Computed values

GGA-PBEsol predicts that ScTlS2 in P63/mmc (-2% biaxial strain in the (10-10) plane) has an energy relative to the unstrained cell of 6.715 meV/atom and a mean in-plane stress, positive in tension of -2.485 GPa.

PET-MAD-S 1.6 (machine-learned potential) gives HfZr2TiO8 in Pm (+3.6% uniaxial strain along [100]) an energy relative to the unstrained cell of 3.517 meV/atom and a uniaxial stress, positive in tension of 1.805 GPa.

SCAN predicts that terbium arsenide in Fm-3m, cubic (-2.25% equibiaxial strain in (001)) (remark: doubtful: it includes the strain energy of another functional's geometry) has an energy relative to the unstrained cell of 34.20 meV/atom.

GGA-PBEsol gives Mg2SnGeO6 in R3, rhombohedral (uniaxial [1-100] strain of +1.6%, laterally clamped) an energy relative to the unstrained cell of 2.356 meV/atom and a uniaxial stress, positive in tension of 4.897 GPa.

PET-OMat-S (machine-learned potential) gives In3GaP4 in R3m, rhombohedral (uniaxial [0001] strain of +2%, laterally clamped) an energy relative to the unstrained cell of 3.856 meV/atom and a uniaxial stress, positive in tension of 2.428 GPa.

PBE+D3(BJ) gives TaWMo2Se8 in Pmm2, orthorhombic (+1% equibiaxial strain in (010)) an energy relative to the unstrained cell of 2.554 meV/atom and a mean in-plane stress, positive in tension of 2.102 GPa.

EAM (force field) gives MgCu2-type ZrW2 (+2.25% equibiaxial strain in (001)) an energy relative to the unstrained cell of 20.05 meV/atom and a mean in-plane stress, positive in tension of 7.441 GPa.

GFN1-xTB (tight binding) gives Ge9Si in R3m, rhombohedral ((0001) biaxial strain, ε_∥ = -3.6%, ε_⊥ = 0) an energy relative to the unstrained cell of 36.54 meV/atom and a mean in-plane stress, positive in tension of -7.241 GPa.

GGA-PBEsol gives K2ClBr in R-3m, rhombohedral ((0001) biaxial strain, ε_∥ = +2.25%, ε_⊥ = 0) an energy relative to the unstrained cell of 2.158 meV/atom and a mean in-plane stress, positive in tension of 0.786 GPa.

optB88-vdW gives 2H-tungsten diselenide in P6_3/mmc, hexagonal (-3.6% axial strain in the [0001] direction) an energy relative to the unstrained cell of 4.836 meV/atom and a uniaxial stress, positive in tension of -2.172 GPa.

Stillinger-Weber (force field) gives wurtzite CdTe in P63mc (+1% biaxial strain in the (0001) plane) an energy relative to the unstrained cell of 1.695 meV/atom and a mean in-plane stress, positive in tension of 0.791 GPa.

SevenNet-0 (machine-learned potential) predicts that Sn3GeSi2N8 in Pm, monoclinic (+1% axial strain in the [001] direction) has an energy relative to the unstrained cell of 0.530 meV/atom and a uniaxial stress, positive in tension of 1.231 GPa.

PET-OMat-S+D3(BJ) (machine-learned potential) predicts that Li2TaNbO6 in I4mm, tetragonal (+0.75% equibiaxial strain in (001)) has an energy relative to the unstrained cell of 1.087 meV/atom and a mean in-plane stress, positive in tension of 1.889 GPa.

GFN1-xTB (tight binding) gives CoNi2Si6 in I4/mmm, tetragonal (+0.5% equibiaxial strain in (110)) (remark: doubtful: it relaxed to a cell whose proportions differ from the given one's by over 8%) an energy relative to the unstrained cell of 0.154 meV/atom and a mean in-plane stress, positive in tension of 0.508 GPa.

MEAM (force field) predicts that MnFeCo3Ni3 in P-4m2, tetragonal ((001) biaxial strain, ε_∥ = +2%, ε_⊥ = 0) has an energy relative to the unstrained cell of 11.02 meV/atom and a mean in-plane stress, positive in tension of 7.462 GPa.

PET-MAD-S 1.6 (machine-learned potential) predicts that molybdenum phosphide in P-6m2, hexagonal (-0.5% equibiaxial strain in (0001)) has an energy relative to the unstrained cell of 0.760 meV/atom and a mean in-plane stress, positive in tension of -1.695 GPa.

PET-OMat-S (machine-learned potential) predicts that Cs2MnNiI6 in P-3m1 (-2.4% uniaxial strain along [1-100]) has an energy relative to the unstrained cell of 0.844 meV/atom and a uniaxial stress, positive in tension of -0.334 GPa.

PET-OMat-S (machine-learned potential) predicts that AuCu5Sn6 in C2/m, monoclinic (-1.5% equibiaxial strain in (010)) has an energy relative to the unstrained cell of 2.290 meV/atom and a mean in-plane stress, positive in tension of -1.212 GPa.

RPBE gives zirconium silicon sulfide in P4/nmm, tetragonal (+1.6% equibiaxial strain in (110)) an energy relative to the unstrained cell of 6.987 meV/atom and a mean in-plane stress, positive in tension of 3.815 GPa.

PET-MAD-S 1.6 (machine-learned potential) gives PbGeSi14 in P-42m, tetragonal (-2% equibiaxial strain in (100)) an energy relative to the unstrained cell of 7.224 meV/atom and a mean in-plane stress, positive in tension of -2.810 GPa.

GGA-PBEsol predicts that PdNiSi in P-62m, hexagonal (+3% axial strain in the [0001] direction) (remark: doubtful) has an energy relative to the unstrained cell of 2.411 meV/atom.

PET-OMat-S (machine-learned potential) gives NbW3C2N2 in Pmm2, orthorhombic ((001) biaxial strain, ε_∥ = +2%, ε_⊥ = 0) an energy relative to the unstrained cell of 22.95 meV/atom and a mean in-plane stress, positive in tension of 16.51 GPa.

MACE-MPA-0 (machine-learned potential) gives SnHgSeTe in Pmm2, orthorhombic (-1% axial strain in the [001] direction) an energy relative to the unstrained cell of 0.142 meV/atom and a uniaxial stress, positive in tension of -0.148 GPa.

MACE-MPA-0 (machine-learned potential) gives Y2CoGa8 in P4/mmm (+2.4% biaxial strain in the (110) plane) an energy relative to the unstrained cell of 9.586 meV/atom and a mean in-plane stress, positive in tension of 3.359 GPa.